| crystal | system | functional | remark | total electron ionization cross section at 10 eV [Å²] | total electron ionization cross section at 12 eV [Å²] | total electron ionization cross section at 15 eV [Å²] | total electron ionization cross section at 20 eV [Å²] | total electron ionization cross section at 30 eV [Å²] | total electron ionization cross section at 50 eV [Å²] |
|---|---|---|---|---|---|---|---|---|---|
| gaseous Ta(NtBu)H3 | name: (tert-butylimido)trihydridotantalum | binary-encounter-Bethe (BEB) theory on Hartree-Fock orbitals with an ωB97M-V threshold | not checked against measurements; Hartree-Fock's electronic state may differ from DFT's | 0.117 | 0.658 | 2.58 | 6.92 | 12.9 | 17.6 |
| gaseous NbOCl | name: chlorooxoniobium | binary-encounter-Bethe (BEB) theory on Hartree-Fock orbitals with an ωB97M-V threshold | not checked against measurements; Hartree-Fock's electronic state may differ from DFT's | 0.223 | 0.546 | 1.70 | 3.92 | 6.62 | 8.71 |
| gaseous SiH(OH) | name: hydrido(hydroxo)silicon | binary-encounter-Bethe (BEB) theory on Hartree-Fock orbitals with an ωB97M-V threshold | not checked against measurements | 0.224 | 0.702 | 1.33 | 2.57 | 4.24 | 5.41 |
| gaseous Ni(OH) | name: hydroxonickel | binary-encounter-Bethe (BEB) theory on Hartree-Fock orbitals with an ωB97M-V threshold | not checked against measurements; Hartree-Fock's electronic state may differ from DFT's | 0.211 | 0.479 | 1.07 | 2.00 | 3.38 | 4.58 |
| gaseous MoCl2Br3 | name: tribromodichloromolybdenum | binary-encounter-Bethe (BEB) theory on Hartree-Fock orbitals with an ωB97M-V threshold | not checked against measurements; its ionization threshold is unsure; Hartree-Fock's electronic state may differ from DFT's | 0.0651 | 0.534 | 3.06 | 8.43 | 15.1 | 20.2 |
| gaseous Sn(SH)4 | name: tetrakis(sulfanyl)tin | binary-encounter-Bethe (BEB) theory on Hartree-Fock orbitals with an ωB97M-V threshold | not checked against measurements | 0.0402 | 1.06 | 3.82 | 8.70 | 14.6 | 18.5 |
| gaseous MoPhF5 | name: pentafluoro(phenyl)molybdenum | binary-encounter-Bethe (BEB) theory on Hartree-Fock orbitals with an ωB97M-V threshold | not checked against measurements; Hartree-Fock's electronic state may differ from DFT's | 0.0293 | 0.529 | 1.43 | 3.89 | 9.71 | 15.8 |
| gaseous GeH3(NMe2) | name: (dimethylamino)germane | binary-encounter-Bethe (BEB) theory on Hartree-Fock orbitals with an ωB97M-V threshold | not checked against measurements | 0.297 | 0.646 | 1.79 | 4.49 | 8.55 | 11.7 |